[LAK on r2SCAN geometries] InGaZnO₄ (amorphous), O atom (bonded to 2 In and 2 Zn; 3.04 Å from the defect) at interstitial H (charge -1; as a hydroxyl; nearest metals Zn at 2.2 Å, Ga at 2.2 Å, Ga at 2.6 Å, Zn at 2.8 Å and In at 3.1 Å) (remark: such values missed their lab check; a learned potential made the glass; metals trap two of the electrons, and in HSE06 such forms are almost never as stable as charge +1; includes a lasting rearrangement of the glass): ¹⁷O C_Q = 1.55 MHz